Simulation summary

| Formula | Space group | Method | Volume [Å^3/atom] |
|---|---|---|---|
| Ga3BP4 | P-4m2, tetragonal | r²SCAN | 17.9 |